Task: estimate the DFT-PBE result for the Mg-Ag-In compound Mg2Ag3In3 (P-6m2) (-1.2% biaxial strain in the (0001) plane).
Answer: strain perpendicular to the (0001) plane 1.226 %

Q: What does PET-MAD-S 1.6 (machine-learned potential) give for Sr2TiNbO6 (strontium titanium niobium oxide) (P4/mmm) (+2.4% uniaxial strain along [001], other dimensions held)?
A: The strain energy is 6.793 meV per atom and the applied uniaxial stress (σ > 0 for tension) is 6.991 GPa.